Computed values

monoclinic Mg2 O3 Zn1 in Cc ((001) in-plane biaxial strain of +1.2%) was studied in r2SCAN, where its energy relative to the unstrained structure equals 2.766 meV per atom and its average in-plane stress (tensile positive) equals 3.086 GPa. zinc-blende CdTe in F-43m (ε_biax = +2% in the (111) plane, all other strains zero) was studied in PBEsol, where its energy relative to the unstrained structure equals 7.300 meV per atom and its average in-plane stress (tensile positive) equals 1.748 GPa. monoclinic Ac2 Lu2 S1 Te5 in Cm ((010) in-plane biaxial strain of -0.8%) was studied in r2SCAN, where its energy relative to the unstrained structure equals 1.348 meV per atom and its average in-plane stress (tensile positive) equals -0.823 GPa. Within PET-OMat-S+D3(BJ) (machine-learned potential), MgVO3 in Cmcm (-1% uniaxial strain along [001]) is found to have an energy relative to the unstrained structure of 0.882 meV per atom and a uniaxial stress (tension positive) of -1.965 GPa. Within PBEsol, B6Sb5P in P31m (+1.5% shear strain between [11-20] and [0001]) is found to have an energy relative to the unstrained structure of 0.921 meV per atom and a shear stress component of 1.189 GPa. Within vdW-DF-cx, Tl2Pb2S3 in C2/m (-2% biaxial strain in the (001) plane) is found to have an energy relative to the unstrained structure of 4.817 meV per atom and an average in-plane stress (tensile positive) of -1.400 GPa. trigonal Al2 Ga1 In3 N6 in P3m1 ((0001) in-plane biaxial strain of -2.4%) was studied in r2SCAN, where its energy relative to the unstrained structure equals 16.02 meV per atom and its average in-plane stress (tensile positive) equals -8.465 GPa. GaAlP2 in R-3m (+3% biaxial strain in the (0001) plane, other dimensions held) was studied in PBEsol, where its energy relative to the unstrained structure equals 20.05 meV per atom and its average in-plane stress (tensile positive) equals 5.020 GPa. chalcopyrite CuGaTe2 (-0.75% uniaxial strain parallel to [001]) was studied in PBEsol, where its energy relative to the unstrained structure equals 0.221 meV per atom and its uniaxial stress (tension positive) equals -0.350 GPa. tetragonal C2 Cr1 Mo1 Ta1 V1 in P4mm (-2% uniaxial strain parallel to [110]) was studied in PET-OMat-S (machine-learned potential), where its energy relative to the unstrained structure equals 7.779 meV per atom and its uniaxial stress (tension positive) equals -11.09 GPa. tetragonal Cu2 Ga1 In1 Te4 in I-42m ((001) in-plane biaxial strain of +0.5%) was studied in N12, where its energy relative to the unstrained structure equals 0.201 meV per atom and its average in-plane stress (tensile positive) equals 0.310 GPa. Within PET-MAD-S 1.6 (machine-learned potential), rhombohedral ordered Sn0.125Si0.875 in R3m (ε_biax = -3% in the (0001) plane, all other strains zero) is found to have an energy relative to the unstrained structure of 25.20 meV per atom and an average in-plane stress (tensile positive) of -6.595 GPa. monoclinic Cu5 In1 in C2/m ((001) in-plane biaxial strain of -3%) was studied in PET-OMat-S (machine-learned potential), where its energy relative to the unstrained structure equals 17.62 meV per atom and its average in-plane stress (tensile positive) equals -7.565 GPa. Within r2SCAN, rhombohedral K1 S2 Y1 in R-3m ((11-20) in-plane biaxial strain of -1%) is found to have an energy relative to the unstrained structure of 1.659 meV per atom and an average in-plane stress (tensile positive) of -1.039 GPa. Within MS-PBEl, tetragonal At1 H2 Na3 in I4/mmm ((001) in-plane biaxial strain of -2%) is found to have an energy relative to the unstrained structure of 3.445 meV per atom and an average in-plane stress (tensile positive) of -1.387 GPa. 2H β-GaSe (+1.5% uniaxial strain parallel to [1-100]) was studied in rVV10, where its energy relative to the unstrained structure equals 1.377 meV per atom and its uniaxial stress (tension positive) equals 1.143 GPa. InGa2BAs4 in R3m (-2.4% biaxial strain in the (0001) plane, other dimensions held) was studied in GFN1-xTB (tight binding), where its energy relative to the unstrained structure equals 12.62 meV per atom and its average in-plane stress (tensile positive) equals -4.188 GPa. K2NiF4-type Rb2MgF4 in I4/mmm (+3% uniaxial strain parallel to [100]) was studied in PBEsol, where its energy relative to the unstrained structure equals 2.968 meV per atom and its uniaxial stress (tension positive) equals 1.901 GPa. Within PBEsol, LT-TiPtGe (+2% uniaxial strain parallel to [111]) is found to have an energy relative to the unstrained structure of 4.351 meV per atom and a uniaxial stress (tension positive) of 4.257 GPa. hexagonal Ag1 Au1 Cs2 Te2 in P-6m2 (+0.5% uniaxial strain parallel to [0001]) was studied in BEEF-vdW, where its energy relative to the unstrained structure equals 0.060 meV per atom and its uniaxial stress (tension positive) equals 0.128 GPa. Within r2SCAN, trigonal Mg1 O3 Zn2 in P3m1 ((0001) in-plane biaxial strain of +2%) is found to have an energy relative to the unstrained structure of 7.388 meV per atom and an average in-plane stress (tensile positive) of 5.118 GPa. orthorhombic As1 B2 P1 in Pmc21 ((001) in-plane biaxial strain of -1.2%) was studied in GFN1-xTB (tight binding), where its energy relative to the unstrained structure equals 4.845 meV per atom and its average in-plane stress (tensile positive) equals -5.299 GPa. Within PBEsol, Ca4Bi2O in I4/mmm (+4.5% shear strain between [100] and [001]) is found to have an energy relative to the unstrained structure of 3.970 meV per atom and a shear stress component of 1.095 GPa. Within PET-OMat-S (machine-learned potential), orthorhombic C1 Ta2 Zr1 in Cmmm ((001) in-plane biaxial strain of +1%) is found to have an energy relative to the unstrained structure of 4.121 meV per atom and an average in-plane stress (tensile positive) of 3.991 GPa. hexagonal Al2 Ga1 N3 in P63mc ((0001) in-plane biaxial strain of -1%) was studied in r2SCAN, where its energy relative to the unstrained structure equals 3.508 meV per atom and its average in-plane stress (tensile positive) equals -4.979 GPa. cubic BaF2 ((001) in-plane biaxial strain of -1%) was studied in PBEsol, where its energy relative to the unstrained structure equals 1.545 meV per atom and its average in-plane stress (tensile positive) equals -0.999 GPa. Nb3Rh in Pm-3n (+0.75% biaxial strain in the (001) plane) was studied in PET-MAD-S 1.6 (machine-learned potential), where its energy relative to the unstrained structure equals 2.312 meV per atom and its average in-plane stress (tensile positive) equals 2.761 GPa. chalcopyrite CuBSe2 ((100) in-plane biaxial strain of -1.5%) was studied in PET-OMat-S (machine-learned potential), where its energy relative to the unstrained structure equals 3.400 meV per atom and its average in-plane stress (tensile positive) equals -2.110 GPa. Within PBEsol, Be5STe4 in R3m (+2% biaxial strain in the (10-10) plane) is found to have an energy relative to the unstrained structure of 6.952 meV per atom and an average in-plane stress (tensile positive) of 2.652 GPa. Within PBEsol+SOC, trigonal N2 Se1 Th2 in P-3m1 (-1% uniaxial strain parallel to [1-100]) is found to have an energy relative to the unstrained structure of 0.893 meV per atom and a uniaxial stress (tension positive) of -1.440 GPa. CdZn3Te4 in P-4m2 (+0.8% biaxial strain in the (001) plane) was studied in PBEsol+U, where its energy relative to the unstrained structure equals 0.572 meV per atom and its average in-plane stress (tensile positive) equals 0.449 GPa. LiCaCoH6 in F-43m (+2% biaxial strain in the (110) plane) was studied in r2SCAN, where its energy relative to the unstrained structure equals 1.895 meV per atom and its average in-plane stress (tensile positive) equals 1.693 GPa.